Computed values

## thermal ALD of RuAl on Al/Ru-terminated RuAl(110) from Ru(acac)2(CO)2, then Al(C2H5)3, doses: 10 Pa for 2 s then 100 Pa for 10 s, with 5 s purges, acac: acetylacetonate
a mean-field microkinetic model on r2SCAN+rVV10//rev-vdW-DF2 (worse than guessing on published processes) results
remark: this model missed its lab check; the model has no sink for the precursor's carbon, so any that stays limits growth; the slab's lower magnetic state isn't used; no growth of RuAl, with solid Al2O3 favoured; that may be false, as this functional puts deposition too far uphill; not yet steady
net Al growth per cycle (100 °C): 0.015 atoms/nm²
net Ru growth per cycle (100 °C): 0.00 atoms/nm²